{"formula": "In₄GaP₄As", "sg": "No. 44", "case": "(100) surface plane, 6.2 Å film", "xc": "HSE06", "valence band maximum below the vacuum level [eV]": 5.43}
{"formula": "Ti₅V₇", "sg": "No. 164", "xc": "MEAM (force field)", "compression modulus [GPa]": 146}